Simulation summary

4H-carborundum, nearest-neighbor Cl_C–Ti_Si pair, 4H polytype, charge 0, spin 1/2, on the quasi-cubic site of C and the quasi-cubic site of Si, about Cs symmetry, nucleus: Si with 4 C at 1.83 to 1.90 Å, 3.23 Å from the atom with the most spin, mean of 2 alike
functional: HSE06
remark: the ground state is unsure; the isotropic part lacks core polarization
²⁹Si A-tensor principal component of least magnitude: -9.50 MHz
²⁹Si principal hyperfine coupling constant (intermediate in magnitude): -10.2 MHz
largest-magnitude principal value of the ²⁹Si hyperfine tensor: -12.7 MHz

β-trisilicon tetranitride, point defect Os_Si, charge +2, spin 1, about Cs symmetry, nucleus: Si with 4 N at 1.71 to 1.80 Å, 3.26 Å from the atom with the most spin, mean of 2 alike
functional: HSE06
remark: the ground state is unsure; the isotropic part lacks core polarization
²⁹Si A-tensor principal component of least magnitude: -3.82 MHz
²⁹Si principal hyperfine coupling constant (intermediate in magnitude): -3.98 MHz
largest-magnitude principal value of the ²⁹Si hyperfine tensor: -7.39 MHz

elemental silicon-I, nearest-neighbor Au_Si–Li_i pair, charge 0, spin 1, about C3v symmetry, nucleus: Si with 4 Si at 2.33 to 2.35 Å, 6.11 Å from the atom with the most spin, mean of 3 alike
functional: HSE06
remark: the ground state is unsure; the isotropic part lacks core polarization
²⁹Si A-tensor principal component of least magnitude: -4.51 MHz
²⁹Si principal hyperfine coupling constant (intermediate in magnitude): -4.66 MHz
largest-magnitude principal value of the ²⁹Si hyperfine tensor: -9.52 MHz